At the PBEsol+D3(BJ) level, Ge2PN3 (space group P21, #4) (remark: doubtful: it includes the strain energy of another functional's geometry) shows a mixing enthalpy with respect to Pa-3 GeN2 and Pa-3 GeP2 of 270.5 meV atom⁻¹.
At the DFT (LDA) level, a neutral As vacancy (site 2 of 4) in Ga6NPAs4 (space group Cm) (36-atom cell, from the pure elements) (remark: doubtful: it includes the strain energy of another functional's geometry) shows an energy of formation of 2.49 eV.
According to DFT (PBEsol), a neutral P vacancy (site 8 of 8) in Ta3W2Mo3P8 (space group Pm) (32-atom cell) has a DOS within ~0.4 eV of EF of 0.453 states/eV per atom.
According to hybrid DFT (HSE06), a (001) film of Hf2PtAu (about 13 Å thick (on the ordered crystal's own axes), with Sc for the outermost Hf) has an E_vac − EF of 2.84 eV.
At the DFT (LDA) level, a (110)-oriented TiPdNiSn surface (space group F-43m, #216) (d_slab = 4.4 Å) shows an E_vac − EF of 4.64 eV.
At the DFT (PBEsol) level, neutral Cu on the Ni site (5-fold site) in Ca2Ni3CuGa4 (space group P-4m2, #115) (30-atom simulation cell) shows a DOS within ~0.4 eV of EF of 0.566 states/eV per atom.
At the MGGAC level, ScPd7Ga2 (space group I4/mmm, #139) shows a DOS within ~0.4 eV of EF of 0.210 states/eV per atom.
According to r2SCAN+D3(BJ), a P dopant on an O site (next to 2 Al and 2 Mg) in calcium titanate-type magnesium aluminum oxide (1 of 40 replaced) has a M_tot per cell of 1 μB and a maximum atom-resolved spin moment of 0.407 μB.
According to PET-MAD-S 1.6 (machine-learned potential), Sn5As4P (space group I4/mmm) has a lowest optical-branch frequency at the BZ center (negative for an imaginary mode) of -56.81 cm-1.
According to DFT (LDA), Ge3Se2Te (space group P21/m, #11) (remark: doubtful: it includes the strain energy of another functional's geometry) has a formation energy of -0.11 eV/atom.
At the HSEsol level, Pd (space group R-3m) shows a DOS within ~0.2 eV of EF of 1.738 states/eV per atom and a mean magnitude of the group velocity on the Fermi surface of 2.968 10⁵ m/s.
According to HSEsol, a (10-11)-oriented Ti2Ta surface (space group P6/mmm, #191) (d_slab = 6.8 Å) (remark: doubtful: a label or description may not fit the structure that was computed) has an E_vac − EF of 4.62 eV.
According to DFT (r2SCAN), Co2Ag2CuRu (space group C2/m, #12) has a formation energy of 0.37 eV/atom.
According to LAK, NbCrN (space group P4/nmm, #129) has a DOS within ~0.4 eV of EF of 0.365 states/eV per atom.
At the hybrid DFT (HSE06) level, a (010)-oriented Ag2GeSiS4 surface (space group Pmn21, #31) (d_slab = 12.8 Å) shows a theoretical bandgap energy of 2.76 eV.
At the DFT (r2SCAN) level, Ca3MgIn4 (space group P4/mmm) shows a cell volume per atom of 26.8 A^3/atom.
According to DFT (PBEsol), the (110) surface of CdSnSb2 (space group I-42d) (9.2 Å film) has an ionisation energy of 4.59 eV.
According to DFT (LDA), a neutral Ba vacancy defect (site 1 of 2) in Ba2F2BrI (space group P4mm, #99) (24-atom simulation cell) (remark: doubtful: the run may have ended in a false, metastable or unconverged electronic or spin state) has a M_tot per cell of 0.000 μB and a maximum atom-resolved spin moment of 0.000 μB.
At the DFT (PBEsol) level, a Se dopant on a F site (next to 1 Hf and 1 Li) in Li2CaHfF8 (space group I-4, #82) (1 of 32 replaced) shows a substitution energy of 6.86 eV.
According to WC, an Al dopant on a Si site in SrCu3Si2 (space group P63/mmc, #194) (1 of 12 replaced) (remark: doubtful: it includes the strain energy of another functional's geometry) has a substitution energy of 0.15 eV.
According to DFT (PBEsol), AgBO2 (space group I-42d) has a theoretical Eg^dir of 1.562 eV.
At the SevenNet-l3i5 (machine-learned potential) level, As substituting for S (next to 3 Cd and 1 Mg) in Mg2Cd3HgS6 (space group Cm) (1 in 18) shows a substitution energy of 1.93 eV.
According to DFT (PBEsol), a (100)-oriented Ti2Ni surface (space group I4/mcm, #140) (d_slab = 11.9 Å) has a DOS within ~0.2 eV of EF of 1.517 states/eV per atom.
At the DFT (PBEsol) level, VZnGa2 (space group I-4m2) shows a lowest optical-branch frequency at the BZ center (negative for an imaginary mode) of 119.4 cm-1.
At the BEEF-vdW level, the (110) surface of ScPtSn (space group F-43m) (6.7 Å film) shows a surface energy of 1.21 J m⁻².
At the rev-vdW-DF2 level, an atomically thin sheet of brucite-type H2CoO2 (4L) shows a cleavage energy of 0.55 J m⁻².
According to GW (G0W0 from r2SCAN), alpha-RuP4 (space group P21/c) has a theoretical Eg^dir of 1.390 eV. When RuP4 (P21/c) is measured, the band gap is 0.38 eV (r, CdP4 type, powder, 300 to 500 K, thermal gap, twice the resistivity activation energy, resistivity vs temperature).
According to hybrid DFT (HSE06), a neutral Sb vacancy defect (5-fold site) in BaAgCuSb2 (space group P4/nmm, #129) (30-atom simulation cell) has a DOS within ~0.4 eV of EF of 0.292 states/eV per atom.
According to DFT (r2SCAN), a (001)-oriented Sr2AlO4 surface (space group I4/mmm, #139) (d_slab = 18.7 Å) has an E_vac − EF of 4.23 eV.
At the TASK level, the (010) surface of In2AlAs2Sb (space group Cm) (4.3 Å film) shows an ionisation energy of 5.36 eV.
At the DFT (LDA) level, a (001)-cut slab of chromium tetraphosphide (~11 Å thick) shows a total magnetic moment per atom of 0.09 μB/atom.
At the r2SCAN+rVV10 level, Cd substituting for Al in MnCo2Al (space group Fm-3m) (1 in 8) shows a DOS within ~0.4 eV of EF of 0.716 states/eV per atom, a spin polarization ratio near the Fermi energy of 1.17 %, a M_tot per cell of 36.89 μB and a maximum atom-resolved spin moment of 3.065 μB.